{"compound": "YGeTe₄", "space_group": "#63", "method": "r2SCAN+D4", "total DOS at the Fermi energy [per eV per atom]": 0.214}
{"compound": "WN₂H", "space_group": "#160", "method": "r²SCAN", "total DOS at the Fermi energy [per eV per atom]": 0.42}
{"compound": "TlSe", "space_group": "#225", "method": "r²SCAN", "total DOS at the Fermi energy [per eV per atom]": 0.566}
{"compound": "RhZn2", "space_group": "I4/mmm", "method": "r²SCAN", "total DOS at the Fermi energy [per eV per atom]": 0.243}
{"compound": "Cu₆P₂S", "space_group": "#139", "method": "r²SCAN", "total DOS at the Fermi energy [per eV per atom]": 0.36}
{"compound": "CdRh", "space_group": "#221", "method": "r²SCAN", "total DOS at the Fermi energy [per eV per atom]": 0.605}
{"compound": "K2Au", "space_group": "I4/mmm", "method": "r2SCAN+rVV10", "total DOS at the Fermi energy [per eV per atom]": 0.583}
{"compound": "PdCl₃", "space_group": "#71", "method": "r2SCAN+rVV10", "total DOS at the Fermi energy [per eV per atom]": 0.379}
{"compound": "Rh₂LiGe", "space_group": "#225", "method": "r²SCAN", "total DOS at the Fermi energy [per eV per atom]": 0.249}
{"compound": "Hg₂Rb", "space_group": "#74", "method": "r²SCAN", "total DOS at the Fermi energy [per eV per atom]": 0.539}
{"compound": "IrYC", "space_group": "#131", "method": "r2SCAN+rVV10", "total DOS at the Fermi energy [per eV per atom]": 0.399}
{"compound": "BaGe4", "space_group": "I4/mmm", "method": "r²SCAN", "total DOS at the Fermi energy [per eV per atom]": 0.371}
{"compound": "TlAs", "space_group": "#166", "method": "r²SCAN", "total DOS at the Fermi energy [per eV per atom]": 0.439}
{"compound": "GaZnLi", "space_group": "#62", "method": "r²SCAN", "total DOS at the Fermi energy [per eV per atom]": 0.18}
{"compound": "Zn₃Au₂K", "space_group": "#191", "method": "r²SCAN", "total DOS at the Fermi energy [per eV per atom]": 0.23}
{"compound": "Au₃V₈Li₂H₇", "space_group": "#119", "method": "r²SCAN", "total DOS at the Fermi energy [per eV per atom]": 0.25}